Calculated properties

[DFT-r2SCAN] AgBi2RuO8 [Cmmm]: plasma frequency = 2.30 eV, rms electron group velocity at E_F = 4.23 ×10⁵ m/s, bulk resistivity × electron mean free path = 42.0 ×10⁻¹⁶ Ω m², minimum unscreened plasma frequency = 2.04 eV, largest principal plasma frequency = 2.42 eV, ρλ product along the best axis = 37.4 ×10⁻¹⁶ Ω m²
[r2SCAN+rVV10] BaGa2Te4 [P4/nbm]: shear modulus of elasticity = 15.2 GPa, elastic modulus (E) = 38.1 GPa, Poisson's ratio (μ) = 0.25, crystallographic density D_x = 5.38 g/cc, K = 25.5 GPa, universal elastic anisotropy (A_U) = 0.20
[DFT-r2SCAN] ZnGeAs2 [P-4m2]: perceptual lightness L* = 64, redness (a*) = 1, CIE b* = -3, C* = 3
[r2SCAN+rVV10] δ-GaSe: Bader volume averaged over Ga sites = 17.2 Å3, Bader volume averaged over Se sites = 31.9 Å3
[DFT-r2SCAN] MgZnS2 [Pna21]: magnitude of the Zn quadrupole coupling constant = 0.442 MHz, highest Zn NQR frequency = 0.130 MHz
[DFT-r2SCAN] HfTi2ZnN [P4/mmm]: Re ε_r at 633 nm wavelength = 7.3, imaginary relative permittivity (2nk) at 633 nm = 21
[DFT-r2SCAN] ZrTiNb [C2/m]: occupation n_4d per Zr atom = 3.1, band center ε_4d − E_F of occupied Zr states = -1.55 eV, occupation n_3d per Ti atom = 2.8, band center ε_3d − E_F of occupied Ti states = -1.25 eV, occupation n_4d per Nb atom = 4.4, band center ε_4d − E_F of occupied Nb states = -1.50 eV
[DFT-r2SCAN] Nb4V2Mo3 [P-3m1]: Re ε_r at 633 nm wavelength = -2.0, imaginary relative permittivity (2nk) at 633 nm = 27
[r2SCAN+U] Tl3ZnMn2F9 [P-3m1]: magnetization M = 0.00 μB/atom
[r2SCAN+rVV10] BaLaPd2Sb2 [P-3m1]: EFG V_zz (Sb) = -15.1 ×10²¹ V/m², EFG asymmetry parameter η at the Sb site = 0.00, magnitude of the Sb quadrupole coupling constant = 198 MHz, highest Sb NQR frequency = 59.3 MHz
[DFT-r2SCAN] TiNbAlC [P63mc]: Bader volume averaged over Ti sites = 10.0 Å3, Bader volume averaged over Nb sites = 14.6 Å3, Bader volume averaged over Al sites = 20.2 Å3, Bader volume averaged over C sites = 11.9 Å3
[DFT-r2SCAN] Mg2ZnAl [Amm2]: density of electronic states at ε_F = 0.33 per eV per atom